DFT results

compound; space group; case; theory; remark; result; expt.
BeFe2(TeO3)4; I-42d, No. 122; -; r²SCAN+U; -; cell volume per atom 15.4 Å³/atom; -
YbBi2Te4; I41/amd, No. 141; -; r2SCAN; -; "D_calc 7.50 g/cc; cohesion energy 2.86 eV atom⁻¹; DOS at EF 0.62 per eV per atom"; -
BiCmBr6; P-31c; -; r²SCAN+rVV10; -; cell volume per atom 35.5 Å³/atom; -
CrCl3; R-3; -; PBE; -; ΔEf -1.19 eV atom⁻¹; CrCl3 (phase not stated): formation enthalpy -1.43 eV/atom (298 K)
W3MnB4; Pmm2, No. 25; nonmagnetic calculation; r2SCAN; -; "modulus of elasticity in shear 176 GPa; E 451 GPa"; -
CoF2·2H2O; Imm2, No. 44; -; r²SCAN+U+rVV10; -; magnetic moment 0.00 μ_B/atom; -
RbCrO2; R-3m, No. 166; -; r²SCAN+U; the magnetic order is undecided; "maximum local magnetic moment 2.53 Bohr magnetons; magnetization 0.67 T; E(lowest non-FM order) − E(FM) -0.2 meV per magnetic atom"; -
Rb3KNa2P2; P3m1; -; DD-RSH-CAM with spin-orbit coupling; -; calculated DD-RSH-CAM Eg(min. direct) − Eg(fundamental) 0.00 eV; -
RbLiS; P4/nmm, No. 129; -; HSE06, on r²SCAN's cells; -; HSE06 gap pressure coefficient ∂Eg/∂p 182.3 meV per GPa; -
MgCdB2O5; P1; -; r2SCAN; -; ΔEf -2.42 eV atom⁻¹; -
CeReFeB6; Imm2, No. 44; -; r2SCAN; -; "modulus of elasticity in shear 179 GPa; E 437 GPa"; -
SiPNCl6; P-1; -; r²SCAN+D4; -; "D_calc 2.13 g/cc; energy above the lowest-energy combination of other phases 110 meV/atom"; -